Compound  Symmetry  System  Method  Energy of hydrolysis to PH3 [eV per H₂O]
monoclinic MnHg8As7P8  Cm  anion: P  r2SCAN+rVV10  -0.48